First-principles data

reaction 9/2 [Cu(Me-amd)]2(g) + 9 [Al(CH3)2Cl]2(g) → Cu9Al4(s) + 9 Al(Me-amd)Cl2(g) + 5 Al(CH3)3(g) + 21 CH3(g), Me-amd: N,N'-dimethylacetamidinate | RPBE//rev-vdW-DF2 (remark: this method missed its lab check, putting depositions too far uphill) | reaction free energy with each gas at 1 bar (400 °C) -0.07 eV
reaction 1/2 [RhCl(CO)2]2(g) + 1/2 HCOOH(g) → Rh(s) + 1/2 CO2(g) + 2 CO(g) + HCl(g) | rev-vdW-DF2 (remark: this method missed its lab check, putting depositions too far uphill) | reaction free energy with each gas at 1 bar (200 °C) -0.15 eV | reaction free energy with each gas at 1 bar (300 °C) -0.49 eV